ordered CaPb2Te1.5Se1.5 (space group Pmmm) by DFT-PBEsol → energy at which optical absorption first reaches 10 per micrometre 1.618 eV, R at 589 nm 50.75 %, n(589 nm) 5.192, k at 589 nm 1.957, n(193 nm) 0.838, k at 193 nm 1.761